Simulation summary

| crystal | symmetry | method | remark | DOS near EF (about ±0.4 eV) [states/eV per atom] |
|---|---|---|---|---|
| Ca5TaN4F2 | No. 38 | HSE | doubtful: a missing or small moment may come from starting with too little spin, or none | 0.183 |